rev-vdW-DF2 run on amorphous SiO2 with 4.1 OH/nm², band of the bend of OH bonded to Si (mixed with the Si-O stretch of OH bonded to Si; O-C stretch of CH3 bonded to O; 2 modes per cell) at the reacting site after the step O-H* + Si(nPr)(OMe)3 → O-Si(nPr)(OMe)2* + MeOH, A_cell = 1.5 nm² (remark: not checked against measurements; one small patch, and a learned potential made the glass; the product may have lower forms) finished: per-cell infrared absorption intensity for light polarized normal to the surface = 42 km/mol